Calculated properties

| formula | system | method | remark | mean adsorption energy per adsorbate (negative if bound) (4.2 per nm²) [eV] |
|---|---|---|---|---|
| an adlayer of cod on Ir(100) | 1.19 nm² cell, cod: 1,5-cyclooctadiene | optB88-vdW//rev-vdW-DF2 | not checked against measurements; a forced packing, past saturation | -0.82 |